Calculations on the Ti-Ir compound TiIr [Cmmm] with r2SCAN yield a net magnetization of 0.0 μB per atom.
Calculations on the Ti-Re-Os-Hg compound Ti₆Re₂Os₃Hg₅ [P4/mmm] with r²SCAN+rVV10 yield a net magnetization of 0.0 μB per atom.
With r²SCAN+U, we obtain for MoP₂O₆ [C2/c] (remark: the magnetic order is undecided) a net magnetization of 0.3 μB per atom.
With HSE06, we obtain for strontium lead iridium oxide (Sr₉Pb₃Ir₈O₃₆) [R32] (remark: the magnetic order is undecided) a net magnetization of 0.0 μB per atom.
Calculations on ScInTe2 [R-3m] with r2SCAN yield a net magnetization of 0.0 μB per atom.
Calculations on potassium bismuth sulfide (KBiS₂) [C2/m] with r2SCAN yield a net magnetization of 0.0 μB per atom.
With r²SCAN+U+rVV10, we obtain for copper tantalum oxide (Cu₅TaO₆) [C2/m] a net magnetization of 0.0 μB per atom.
Calculations on lanthanum cobalt scandium oxide (La₂CoScO₆) [P2₁/c] with r2SCAN yield a net magnetization of 0.0 μB per atom.
With r2SCAN, we obtain for Cu3Rh2IrO6 [C2/m] a net magnetization of 0.0 μB per atom.
Calculations on the Fe-Co-Al compound FeCo₄Al [C2/m] with r2SCAN yield a net magnetization of 1.6 μB per atom.
Calculations on thoreaulite (SnTa₂O₆) with r²SCANh yield a net magnetization of 0.0 μB per atom.
Calculations on Cd2Ir2O7 [Fd-3m] with r2SCAN (remark: the magnetic order is undecided) yield a net magnetization of 0.1 μB per atom.
Calculations on aluminum molybdenum rhenium nitride (Al₄Mo₅ReN₁₂) [Amm2] with PBEsol yield a net magnetization of 0.0 μB per atom.
Calculations on Cs4SnSe4 [P-43m] with r2SCAN yield a net magnetization of 0.0 μB per atom.
Calculations on Rb5AgPu6Cl36 [R3] with r²SCAN+U (remark: the magnetic order is undecided) yield a net magnetization of 0.1 μB per atom.
Calculations on CuZn₇Co₁₅ThS₃₂ [R3m] with r2SCAN yield a net magnetization of 0.0 μB per atom.
Calculations on the Co-Ir-Pt compound Co₄IrPt₄ [C2/m] with r2SCAN yield a net magnetization of 1.1 μB per atom.
Calculations on HgGa₂SnAsP₃ [Cm] with r²SCAN+rVV10 yield a net magnetization of 0.0 μB per atom.
Calculations on the Hf-Pd-Al compound Hf₆Pd₁₆Al₇ [Fm3̄m] with LDA yield a net magnetization of 0.0 μB per atom.
With r2SCAN, we obtain for hafnium zirconium oxide (HfZrO₄) [P2₁2₁2₁] a net magnetization of 0.0 μB per atom.
Calculations on BaSr3Ti4O12 [P4/mmm] with HSE06 yield a net magnetization of 0.0 μB per atom.
Calculations on bismuth tantalum vanadium oxide (BiTa₈V₇O₄₀) [Cm] with r²SCANh yield a net magnetization of 0.0 μB per atom.
Calculations on Y₂V₂Si₃O₁₂ [I4₁/acd] with r²SCAN+U yield a net magnetization of 0.0 μB per atom.
Calculations on BaTi2Al20 [Fd-3m] with r2SCAN yield a net magnetization of 0.0 μB per atom.
Calculations on LiVSiS₃ [P3̄1m] with r²SCAN+rVV10 yield a net magnetization of 0.0 μB per atom.
Calculations on CaInGaO4 [P4122] with r2SCAN yield a net magnetization of 0.0 μB per atom.
With r²SCAN+rVV10, we obtain for ZnSbAsO₆ [P4₂nm] a net magnetization of 0.0 μB per atom.
Calculations on palladium platinum boride (Pd₂PtB) [C222₁] with r2SCAN yield a net magnetization of 0.0 μB per atom.
Calculations on Tl3InO6 [Ibca] with HSE06 yield a net magnetization of 0.0 μB per atom.
Calculations on indium molybdenum oxide (InMo₂O₄) [P1̄] with r²SCAN+rVV10 yield a net magnetization of 0.0 μB per atom.
With r2SCAN, we obtain for neodymium indium oxide (NdInO₃) [R3c] (remark: 4f moments left out) a net magnetization of 0.0 μB per atom.
Calculations on Ca7LaCr7SiO32 [I222] with r²SCAN+U (remark: the magnetic order is undecided) yield a net magnetization of 0.0 μB per atom.